4H-SiC with SiO2 films on its polar faces, Si atom (bonded to 2 O at 1.59 to 1.67 Å, 1 C at 2.02 Å and 1 Si at 2.63 Å; 1.4 Å from the defect's centre; 1.5 Å into the amorphous SiO2 from the interface at the C face (000-1) of 4H-SiC) at an O vacancy (charge 0; 2.5 Å into the amorphous SiO2 from the interface at the C face (000-1) of 4H-SiC) in a stack
functional: r2SCAN ΔSCF on HSE06 geometries
remark: atoms' shifts narrowly missed their lab check; one small model of the interface; the frozen core made Si's shifts 12% too large in test molecules
ΔEB(Si 2p) relative to the same atom in the defect-free system: -0.46 eV

Si3N4 layer on the (001) surface of silicon, Si atom (bonded to 3 N at 1.72 to 1.86 Å and 1 Si at 2.46 Å; 3.5 Å from the defect's centre; 0.3 Å into the amorphous Si3N4 from the interface) at interstitial H (charge +1; 0.4 Å into the Si from the interface) in a stack
functional: PBEsol ΔSCF on HSE06 geometries
remark: atoms' shifts narrowly missed their lab check; one small model of the interface; the frozen core made Si's shifts 12% too large in test molecules
ΔEB(Si 2p) relative to the same atom in the defect-free system: 0.30 eV
initial-state component of the Si 2p CLS vs. the same atom in the defect-free cell: 0.32 eV
Si 2p chemical shift due to final-state effects, relative to the same atom in the defect-free system: -0.02 eV

SiO2/GaN (polar faces), Si atom (bonded to 3 O at 1.62 to 1.64 Å and 1 Si at 2.37 Å; 1.4 Å from the defect's centre; 3.5 Å into the amorphous SiO2 from the interface at the Ga face (0001) of GaN) at an O vacancy (charge 0; 2.5 Å into the amorphous SiO2 from the interface at the Ga face (0001) of GaN) in a stack
functional: r2SCAN ΔSCF on HSE06 geometries
remark: atoms' shifts narrowly missed their lab check; one small model of the interface; the frozen core made Si's shifts 12% too large in test molecules
ΔEB(Si 2p) relative to the same atom in the defect-free system: -0.83 eV

4H-carborundum, silicon-on-carbon antisite paired with a fluorine interstitial, 4H polytype, charge +1, on the C site with 4 Si at 1.89 Å, atom: Si with 1 F at 1.64 Å and 3 Si at 2.11 to 2.16 Å, part of the defect
functional: r2SCAN ΔSCF
remark: such values missed their lab check; the frozen core may make Si's shifts 10 to 20% too large
ΔEB(Si 2p) relative to the perfect-crystal Si site average: -1.03 eV
initial-state contribution to the Si 2p core-level shift relative to the average over Si sites in the perfect crystal: -0.91 eV
final-state term of the Si 2p CLS (referenced to the mean of all Si sites in the defect-free bulk): -0.12 eV

Si4O5N2 layer on the (001) surface of silicon, Si atom (bonded to 2 O at 1.62 to 1.63 Å and 2 Si at 2.37 to 2.42 Å; bonded to the added O; 0.9 Å into the Si from the interface) at a regular Si-Si bond with added O (charge 0; 0.9 Å into the Si from the interface) in a stack
functional: r2SCAN ΔSCF on HSE06 geometries
remark: atoms' shifts narrowly missed their lab check; one small model of the interface; the frozen core made Si's shifts 12% too large in test molecules
BE(Si 2p) − mean BE(Si 2p inside defect-free Si): 1.89 eV

HfO2/SiO2 on Si0.75Ge0.25(001) strained to Si, Si atom (bonded to 1 H at 1.48 Å, 2 Si at 2.32 to 2.33 Å and 1 Ge at 2.38 Å; bonded to the added H; 1.6 Å into the Si0.75Ge0.25 from the Si0.75Ge0.25/SiO2 interface at the channel's upper face) at a Si vacancy with added 2 H (charge -1; spin moment 1 μB; 2.5 Å into the Si0.75Ge0.25 from the Si0.75Ge0.25/SiO2 interface at the channel's upper face) in a stack
functional: HSE06 ΔSCF
remark: atoms' shifts narrowly missed their lab check; one small model of the interface; the alloy is an ordered stand-in; the mean of any spin-split line; the frozen core made Si's shifts 12% too large in test molecules
ΔEB(Si 2p) with respect to the mean EB inside the Si0.75Ge0.25 without the defect: -0.43 eV

HfO2 layer on the (001) surface of silicon, Si atom (bonded to 4 Si at 2.34 to 2.62 Å; 0.6 Å from the defect's centre; 4.2 Å into the Si from the interface) at a Si vacancy (charge 0; 4.6 Å into the Si from the interface) in a stack
functional: HSE06 ΔSCF
remark: atoms' shifts narrowly missed their lab check; one small model of the interface; atoms move off their sites; the defect has rebonded away from its first site; the frozen core made Si's shifts 12% too large in test molecules
BE(Si 2p) − mean BE(Si 2p inside defect-free Si): 0.43 eV

SiO2 on Si0.75Ge0.25(110) pseudomorphic to Si, Si atom (bonded to 1 F at 1.60 Å and 3 Si at 2.34 to 2.36 Å; bonded to the added F; 0.8 Å into the Si0.75Ge0.25 from the interface) at a Si dangling bond (backed by three Si, a centre of the Pb family) with added F (charge 0; 0.1 Å into the Si0.75Ge0.25 from the interface) in a stack
functional: r2SCAN ΔSCF on HSE06 geometries
remark: atoms' shifts narrowly missed their lab check; one small model of the interface; the frozen core made Si's shifts 12% too large in test molecules
ΔEB(Si 2p) relative to the same atom in the defect-free system: 1.01 eV